Simulation summary

Q: What does DFT (LDA) give for NaCaAsO$_{4}$ (I$\bar{4}$, No. 82)?
A: The energy of formation is -2.28 eV/atom.

Q: What does PET-MAD-S 1.6 (machine-learned potential) give for K2NaZnF6 (I4/m) (remark: doubtful)?
A: The energy of formation is -2.68 eV/atom.

Task: estimate the r²SCAN+D3(BJ)-ATM result for ZrNbCGe (P-3m1).
Answer: energy of formation -0.79 eV/atom

Q: What does DFT-PBEsol give for La2Au2Zn4InGa (C222)?
A: The energy of formation is -0.48 eV/atom.